Simulation summary

- cubic In2O3, titanium–zinc complex (Ti_{In}–Zn_{In}), charge +1, spin 1/2, on the In site with 6 O at a mean 2.19 Å and the In site with 6 O at a mean 2.19 Å, about C1 symmetry, nucleus: O with 4 In at 2.15 to 2.29 Å, 2.66 Å from the atom with the most spin: r²SCAN on HSE06 geometries (remark: a lower, rearranged state exists; in a test radical the isotropic part was over 25% off the all-electron value) isotropic ¹⁷O hyperfine coupling a -18.5 MHz, axial ¹⁷O hyperfine coupling b (A∥ = a + 2b) -20.8 MHz
- HfZrO4 (space group #7), manganese on the hafnium site, polar orthorhombic phase, Hf and Zr in alternate (001) planes, charge -1, spin 2, about C1 symmetry, nucleus: O with 1 Mn at 1.93 Å, 1 Hf at 2.14 Å and 1 Zr at 2.19 Å, 1.93 Å from the atom with the most spin: DD-PBE0 on HSE06 geometries isotropic ¹⁷O hyperfine coupling a 0.64 MHz, axial ¹⁷O hyperfine coupling b (A∥ = a + 2b) 2.30 MHz, quadrupole coupling eQVzz/h of ¹⁷O -3.70 MHz, net spin on the atom (in its Voronoi cell) 0.009 electrons
- wurtzite ZnO (space group P63mc), In on Zn's site next to N on O's site, charge +1, spin 1/2, about C1 symmetry, nucleus: O with 4 Zn at 1.97 to 1.99 Å, 3.12 Å from the atom with the most spin: DFT-HSE06 isotropic ¹⁷O hyperfine coupling a -10.8 MHz, axial ¹⁷O hyperfine coupling b (A∥ = a + 2b) -7.52 MHz, quadrupole coupling eQVzz/h of ¹⁷O -0.53 MHz, field-gradient asymmetry η 0.82, net spin on the atom (in its Voronoi cell) 0.042 electrons, net s spin on the atom (in its PAW sphere) 0.002 electrons
- MgO, niobium on the magnesium site, charge +1, spin 1, about D4h symmetry, nucleus: O with 6 Mg at 2.07 to 2.11 Å, 4.71 Å from the atom with the most spin, mean of 8 alike: DD-PBE0 on HSE06 geometries isotropic ¹⁷O hyperfine coupling a -0.30 MHz, axial ¹⁷O hyperfine coupling b (A∥ = a + 2b) -0.14 MHz, quadrupole coupling eQVzz/h of ¹⁷O 0.13 MHz, net spin on the atom (in its Voronoi cell) 0.001 electrons
- low quartz (SiO2), mercury on the silicon site, charge -1, spin 1/2, about C2 symmetry, nucleus: O with 1 Si at 1.58 Å and 1 Hg at 2.20 Å, 2.2 Å from the atom with the most spin, mean of 2 alike: PBEsol on HSE06 geometries isotropic ¹⁷O hyperfine coupling a -18.9 MHz, axial ¹⁷O hyperfine coupling b (A∥ = a + 2b) -33.4 MHz, net spin on the atom (in its Voronoi cell) 0.216 electrons
- α-Al2O3, hafnium–oxygen complex (Hf_{Al}–O_{i}), charge 0, spin 1/2, about C1 symmetry, nucleus: O with 3 Al at 1.84 to 1.98 Å and 1 O at 1.88 Å, with the most spin: DD-PBE0 on HSE06 geometries (remark: this charge is never the stable one) isotropic ¹⁷O hyperfine coupling a -66.8 MHz, axial ¹⁷O hyperfine coupling b (A∥ = a + 2b) -94.8 MHz, quadrupole coupling eQVzz/h of ¹⁷O -6.83 MHz, net spin on the atom (in its Voronoi cell) 0.541 electrons
- monoclinic HfO2 (space group P21/c), F on O's site next to In on Hf's site, charge +1, spin 1/2, on the O site with 3 Hf at a mean 2.08 Å, about C1 symmetry, nucleus: O with 3 Hf at 2.04 to 2.16 Å, 2.69 Å from the atom with the most spin: r²SCAN on HSE06 geometries (remark: in a test radical the isotropic part was over 25% off the all-electron value) isotropic ¹⁷O hyperfine coupling a -17.7 MHz, axial ¹⁷O hyperfine coupling b (A∥ = a + 2b) -17.9 MHz
- m-ZrO2, chlorine–germanium complex (Cl_{O}–Ge_{Zr}), charge 0, spin 1/2, on the O site with 3 Zr at a mean 2.09 Å, about C1 symmetry, nucleus: O with 3 Zr at 2.13 to 2.28 Å and 1 Ge at 2.16 Å, 2.16 Å from the atom with the most spin: PBEsol on HSE06 geometries (remark: this charge is never the stable one) isotropic ¹⁷O hyperfine coupling a -88.3 MHz, axial ¹⁷O hyperfine coupling b (A∥ = a + 2b) -14.0 MHz, quadrupole coupling eQVzz/h of ¹⁷O -2.23 MHz, net spin on the atom (in its Voronoi cell) 0.104 electrons